We ran r2SCAN+rVV10 on AgHg2InTe4 (I-42m) and found that its formation enthalpy is -0.2 eV/atom. We ran r2SCAN+rVV10 on the (120) surface of Mg4CdTe5 (I-4) (against: water) and found that its ionization energy (IE) calculated with a semilocal XC functional is 6.04 eV and its electron affinity (semilocal DFT) is 3.37 eV. We ran DFT-PBEsol on a neutral vacancy on the Al sublattice in LuAuAl (P-62m) (aluminum chemical potential at its upper limit) and found that its defect formation energy is 2.0 eV. We ran DFT-r2SCAN on Ru2CrSn (Fm-3m) and found that its bulk modulus K is 220 GPa. When HfO2 (Pbcn) is calculated with DFT-r2SCAN, the magnetic moment per atom is 0.0 μB per atom. When the (10-11) C14 Nb2Ni3Si surface is calculated with DFT-r2SCAN, the γ_surf is 2.7 J m⁻². We ran DFT-r2SCAN on CsBaFe4As4 (P4/mmm) and found that its highest magnetic moment on any atom is 2.94 μ_B, its saturation magnetization is 0.00 T, its spin polarization ratio at the Fermi energy (absolute value) is 0.00 % and its energy gain of the FM state over the most stable alternative spin configuration is -282 meV per magnetic atom. We ran DFT-HSE06 on Ba7BiRu16O48 (P31m) and found that its calculated bandgap energy is 1.5 eV. We ran DFT-r2SCAN on the (1 0 3) AgCuAl2S4 surface (I-42m) and found that its γ_surf is 0.6 J m⁻². When Ti2VO4 (C2/c) is calculated with r2SCAN+U, the shear modulus μ is 53 GPa and the E-modulus is 144 GPa. We ran DFT-r2SCAN on Ag2BeSnS4 (I-42m) and found that its bulk modulus K is 66 GPa. When MnNi4Al3 (R-3m) is calculated with DFT-r2SCAN (remark: the magnetic order is undecided), the magnetic moment per atom is 0.0 μB per atom. When the (210) surface of B20 RhGe (P213) is calculated with DFT-r2SCAN, the work function φ is 4.7 eV. When the (5 1 0) AgZn3InS5 surface (C2221) is calculated with r2SCAN+rVV10, the γ_surf is 0.6 J m⁻². When CrTi2O6 (P-31m) is calculated with r2SCAN+U+rVV10, the highest magnetic moment on any atom is 2.07 μ_B, the saturation magnetization is 0.26 T, the spin polarization ratio at the Fermi energy (absolute value) is 100 % and the energy gain of the FM state over the most stable alternative spin configuration is 60 meV per magnetic atom. We ran DFT-r2SCAN on the (1 2 1) LuAcO3 surface (Pnma) and found that its γ_surf is 1.2 J m⁻². We ran r2SCAN+rVV10 on MnFeCo6 (Amm2) and found that its magnetic moment per atom is 2.2 μB per atom. We ran r2SCAN+U on the (0 0 1) Mg2MoO4 surface (P4122) and found that its γ_surf is 1.4 J m⁻². We ran DFT-r2SCAN on La3Ga5SiO14 (P3) and found that its formation enthalpy is -2.8 eV/atom. When SrCu2GeSe4 (Ama2) is calculated with DFT-HSE06, the calculated smallest valence-to-conduction band separation at the same k-point is 1.85 eV. We ran DFT-r2SCAN on an interstitial C atom in ordered W0.875Mo0.125 (Im-3m) and found that its binding energy for single-C insertion is -1.98 eV, its change in cell volume induced by one extra carbon atom is 8.9 Å³ and its change in total magnetic moment of the cell on adding one C atom is 0.00 μ_B. When Cs8Mg3Hg(SeO4)8·24H2O (P-1) is calculated with DFT-r2SCAN, the magnetic moment per atom is 0.0 μB per atom. When ZnV3O(PO4)3 (P21) is calculated with r2SCAN+U, the calculated smallest valence-to-conduction band separation at the same k-point is 0.85 eV. When NaFe3O5 (Pnnm) is calculated with r2SCAN+U, the shear modulus μ is 64 GPa and the E-modulus is 164 GPa.